Ni3Cu3Li2 [Fmmm, orthorhombic] by DFT (r2SCAN) -> near-Fermi-level density of states (DOS, window half-width ≈ 0.4 eV) 0.829 states/eV per atom, highest Γ-point phonon frequency of the simulation cell 466.3 cm^-1